Calculated properties

According to EAM (force field), Cu4Al3 (No. 160) (remark: without LO-TO splitting) has a highest phonon wavenumber at q = 0 (without LO–TO splitting) of 322 cm-1.